Simulation summary

Task: estimate the DFT-r2SCAN result for calcium nickel phosphide (Ca2Ni2P) (C2/c, No. 15).
Answer: unscreened plasma energy of free electrons 2.55 eV, least unscreened plasma energy over polarisations 1.29 eV, lowest plasmon 13.61 eV, sunlight absorbed by an opaque piece 50 %, daylight through a 10 nm film 33 % and width of hyperbolic range 0.05 eV

Q: What does DFT-r2SCAN give for Ba4Mg3Au intermetallic (P4/mmm, No. 123)?
A: The unscreened plasma energy of free electrons is 3.78 eV, the least unscreened plasma energy over polarisations is 3.69 eV, the lowest plasmon is 8.26 eV, the plasmonic quality −ε1/ε2 at 633 nm is 0.03, the sunlight absorbed by an opaque piece is 43 % and the daylight through a 10 nm film is 36 %.

Q: What does DFT-r2SCAN give for PaNiRh2 intermetallic (P4/mmm, No. 123)?
A: The unscreened plasma energy of free electrons is 4.69 eV, the least unscreened plasma energy over polarisations is 4.40 eV, the lowest plasmon is 11.95 eV, the sunlight absorbed by an opaque piece is 50 %, the daylight through a 10 nm film is 22 % and the width of hyperbolic range is 0.00 eV.

Task: estimate the DFT-r2SCAN result for CaSc3Ni8 intermetallic (R3m, No. 160).
Answer: unscreened plasma energy of free electrons 3.11 eV, lowest plasmon 9.78 eV, plasmonic quality −ε1/ε2 at 633 nm 0.42, sunlight absorbed by an opaque piece 36 %, daylight through a 10 nm film 23 % and width of hyperbolic range 0.00 eV

Task: estimate the DFT-r2SCAN result for CaGaSn intermetallic (P3m1, No. 156).
Answer: unscreened plasma energy of free electrons 3.90 eV, least unscreened plasma energy over polarisations 3.66 eV, lowest plasmon 13.01 eV, interband onset 0.64 eV, sunlight absorbed by an opaque piece 52 % and daylight through a 10 nm film 28 %

Q: What does DFT-r2SCAN give for Li2Sc2IrPdSn2 (P-4m2)?
A: The unscreened plasma energy of free electrons is 3.11 eV, the least unscreened plasma energy over polarisations is 2.87 eV, the lowest plasmon is 1.04 eV, the width of clear window above plasmon is 0.00 eV, the sunlight absorbed by an opaque piece is 58 % and the daylight through a 10 nm film is 26 %.

Task: estimate the DFT-r2SCAN result for Rh6In3Sn2B2 (P-62m).
Answer: unscreened plasma energy of free electrons 3.52 eV, least unscreened plasma energy over polarisations 3.15 eV, lowest plasmon 13.34 eV, plasmonic quality −ε1/ε2 at 633 nm 0.07, sunlight absorbed by an opaque piece 44 % and daylight through a 10 nm film 31 %

Task: estimate the DFT-r2SCAN result for Ca2RhIn3 intermetallic (P63/mmc, No. 194).
Answer: unscreened plasma energy of free electrons 3.79 eV, least unscreened plasma energy over polarisations 3.41 eV, lowest plasmon 12.04 eV, plasmonic quality −ε1/ε2 at 633 nm 0.28, sunlight absorbed by an opaque piece 41 % and daylight through a 10 nm film 25 %

Q: What does DFT-r2SCAN give for Mo2Pd3Pt4 intermetallic (C2/m, No. 12)?
A: The unscreened plasma energy of free electrons is 3.52 eV, the least unscreened plasma energy over polarisations is 2.84 eV, the sunlight absorbed by an opaque piece is 33 %, the daylight through a 10 nm film is 6 %, the width of hyperbolic range is 0.00 eV and the mean interband ε2 from 800 to 2500 nm is 60.

Task: estimate the DFT-r2SCAN result for La2Ru2Ir3B4 (Fmmm).
Answer: unscreened plasma energy of free electrons 3.09 eV, least unscreened plasma energy over polarisations 2.67 eV, lowest plasmon 14.53 eV, sunlight absorbed by an opaque piece 49 %, daylight through a 10 nm film 24 % and width of hyperbolic range 0.00 eV

Q: What does DFT-r2SCAN give for Sr2ScRh4Sn3 intermetallic (P-4m2, No. 115)?
A: The unscreened plasma energy of free electrons is 3.07 eV, the least unscreened plasma energy over polarisations is 2.47 eV, the lowest plasmon is 12.76 eV, the sunlight absorbed by an opaque piece is 46 %, the daylight through a 10 nm film is 29 % and the width of hyperbolic range is 0.00 eV.

Q: What does DFT-r2SCAN give for titanium palladium phosphide (Ti5Pd4P4) (I4/m, No. 87)?
A: The unscreened plasma energy of free electrons is 2.47 eV, the least unscreened plasma energy over polarisations is 2.38 eV, the lowest plasmon is 18.92 eV, the plasmonic quality −ε1/ε2 at 633 nm is 0.01, the sunlight absorbed by an opaque piece is 45 % and the daylight through a 10 nm film is 25 %.

Q: What does DFT-r2SCAN give for Ca2Pd4AgGa3 intermetallic (P-4m2, No. 115)?
A: The unscreened plasma energy of free electrons is 4.59 eV, the least unscreened plasma energy over polarisations is 4.47 eV, the lowest plasmon is 10.73 eV, the plasmonic quality −ε1/ε2 at 633 nm is 0.87, the sunlight absorbed by an opaque piece is 31 % and the daylight through a 10 nm film is 36 %.

Q: What does DFT-r2SCAN give for strontium magnesium zinc germanide (Sr2MgZn3Ge4) (P-4m2, No. 115)?
A: The unscreened plasma energy of free electrons is 4.85 eV, the least unscreened plasma energy over polarisations is 1.44 eV, the lowest plasmon is 13.30 eV, the sunlight absorbed by an opaque piece is 46 %, the daylight through a 10 nm film is 25 % and the width of hyperbolic range is 0.53 eV.

Q: What does DFT-r2SCAN give for EuIrIn4 intermetallic (Cmcm, No. 63)?
A: The unscreened plasma energy of free electrons is 3.31 eV, the least unscreened plasma energy over polarisations is 2.90 eV, the lowest plasmon is 12.05 eV, the plasmonic quality −ε1/ε2 at 633 nm is 0.25, the sunlight absorbed by an opaque piece is 36 % and the daylight through a 10 nm film is 24 %.

Task: estimate the DFT-r2SCAN result for scandium rhodium germanide (Sc6Rh5Ge) (Immm, No. 71).
Answer: unscreened plasma energy of free electrons 3.74 eV, least unscreened plasma energy over polarisations 3.59 eV, lowest plasmon 12.88 eV, plasmonic quality −ε1/ε2 at 633 nm 0.52, sunlight absorbed by an opaque piece 40 % and daylight through a 10 nm film 49 %

Task: estimate the DFT-r2SCAN result for BaMg10Zn2 intermetallic (Fmmm, No. 69).
Answer: unscreened plasma energy of free electrons 4.17 eV, least unscreened plasma energy over polarisations 3.42 eV, lowest plasmon 10.36 eV, plasmonic quality −ε1/ε2 at 633 nm 1.4, sunlight absorbed by an opaque piece 20 % and daylight through a 10 nm film 22 %

Q: What does DFT-r2SCAN give for hafnium gold carbide (Hf3AuC2) (P63/mmc, No. 194)?
A: The unscreened plasma energy of free electrons is 3.93 eV, the least unscreened plasma energy over polarisations is 3.27 eV, the lowest plasmon is 15.74 eV, the plasmonic quality −ε1/ε2 at 633 nm is 0.04, the sunlight absorbed by an opaque piece is 46 % and the daylight through a 10 nm film is 32 %.

Q: What does r2SCAN+rVV10 give for cesium scandium telluride (Cs2ScTe3) (Cmcm, No. 63)?
A: The unscreened plasma energy of free electrons is 2.76 eV, the least unscreened plasma energy over polarisations is 0.01 eV, the lowest plasmon is 2.04 eV, the interband onset is 1.65 eV, the width of clear window above plasmon is 0.00 eV and the sunlight absorbed by an opaque piece is 69 %.

Task: estimate the DFT-r2SCAN result for Ti2Au2In intermetallic (P4/mbm, No. 127).
Answer: unscreened plasma energy of free electrons 2.59 eV, least unscreened plasma energy over polarisations 1.97 eV, lowest plasmon 12.62 eV, sunlight absorbed by an opaque piece 42 %, daylight through a 10 nm film 20 % and width of hyperbolic range 0.00 eV

Q: What does DFT-r2SCAN give for Zr2Fe3Rh intermetallic (P63/mmc, No. 194)?
A: The unscreened plasma energy of free electrons is 2.61 eV, the least unscreened plasma energy over polarisations is 2.49 eV, the lowest plasmon is 16.18 eV, the plasmonic quality −ε1/ε2 at 633 nm is 0.06, the sunlight absorbed by an opaque piece is 36 % and the daylight through a 10 nm film is 16 %.

Q: What does DFT-r2SCAN give for YFe2Al intermetallic (Pmma, No. 51)?
A: The unscreened plasma energy of free electrons is 3.38 eV, the least unscreened plasma energy over polarisations is 2.89 eV, the lowest plasmon is 14.66 eV, the sunlight absorbed by an opaque piece is 42 %, the daylight through a 10 nm film is 24 % and the width of hyperbolic range is 0.00 eV.

Task: estimate the DFT-r2SCAN result for Ba2PdPt3Al4 intermetallic (P-4m2, No. 115).
Answer: unscreened plasma energy of free electrons 4.40 eV, least unscreened plasma energy over polarisations 2.96 eV, lowest plasmon 12.09 eV, plasmonic quality −ε1/ε2 at 633 nm 0.77, sunlight absorbed by an opaque piece 34 % and daylight through a 10 nm film 35 %

Q: What does DFT-r2SCAN give for La2Ag4InGa3 (P-4m2)?
A: The unscreened plasma energy of free electrons is 4.89 eV, the least unscreened plasma energy over polarisations is 4.41 eV, the lowest plasmon is 11.62 eV, the plasmonic quality −ε1/ε2 at 633 nm is 0.50, the sunlight absorbed by an opaque piece is 37 % and the daylight through a 10 nm film is 35 %.

Q: What does DFT-r2SCAN give for Sc2SnAs (Cmcm)?
A: The unscreened plasma energy of free electrons is 2.89 eV, the least unscreened plasma energy over polarisations is 2.30 eV, the lowest plasmon is 15.76 eV, the sunlight absorbed by an opaque piece is 55 %, the daylight through a 10 nm film is 28 % and the width of hyperbolic range is 0.00 eV.

Q: What does DFT-r2SCAN give for Y3Ag2In9 intermetallic (Immm, No. 71)?
A: The unscreened plasma energy of free electrons is 3.74 eV, the least unscreened plasma energy over polarisations is 2.95 eV, the lowest plasmon is 11.75 eV, the plasmonic quality −ε1/ε2 at 633 nm is 0.21, the sunlight absorbed by an opaque piece is 36 % and the daylight through a 10 nm film is 17 %.

Q: What does DFT-r2SCAN give for TiPd3In2 intermetallic (P4/mmm, No. 123)?
A: The unscreened plasma energy of free electrons is 4.38 eV, the least unscreened plasma energy over polarisations is 2.45 eV, the lowest plasmon is 12.19 eV, the plasmonic quality −ε1/ε2 at 633 nm is 0.34, the sunlight absorbed by an opaque piece is 40 % and the daylight through a 10 nm film is 29 %.

Task: estimate the DFT-r2SCAN result for BaPd3Ag2 (P6/mmm).
Answer: unscreened plasma energy of free electrons 3.72 eV, least unscreened plasma energy over polarisations 3.49 eV, lowest plasmon 4.94 eV, width of clear window above plasmon 0.00 eV, plasmonic quality −ε1/ε2 at 633 nm 0.03 and sunlight absorbed by an opaque piece 47 %

Task: estimate the DFT-r2SCAN result for SrIrGaSn intermetallic (R3m, No. 160).
Answer: unscreened plasma energy of free electrons 4.55 eV, least unscreened plasma energy over polarisations 3.50 eV, lowest plasmon 13.69 eV, plasmonic quality −ε1/ε2 at 633 nm 0.66, sunlight absorbed by an opaque piece 46 % and daylight through a 10 nm film 39 %

Task: estimate the DFT-r2SCAN result for V5W4Pd (P4/mmm).
Answer: unscreened plasma energy of free electrons 4.62 eV, least unscreened plasma energy over polarisations 3.53 eV, lowest plasmon 23.31 eV, plasmonic quality −ε1/ε2 at 633 nm 0.29, sunlight absorbed by an opaque piece 35 % and daylight through a 10 nm film 20 %

Task: estimate the DFT-r2SCAN result for Ho2PdGe6 (Amm2).
Answer: unscreened plasma energy of free electrons 4.15 eV, least unscreened plasma energy over polarisations 2.47 eV, lowest plasmon 15.76 eV, plasmonic quality −ε1/ε2 at 633 nm 0.12, sunlight absorbed by an opaque piece 38 % and daylight through a 10 nm film 22 %

Task: estimate the DFT-r2SCAN result for yttrium nickel copper arsenide (Y2Ni3CuAs4) (P-4m2, No. 115).
Answer: unscreened plasma energy of free electrons 3.59 eV, least unscreened plasma energy over polarisations 3.07 eV, lowest plasmon 17.54 eV, sunlight absorbed by an opaque piece 45 %, daylight through a 10 nm film 25 % and width of hyperbolic range 0.00 eV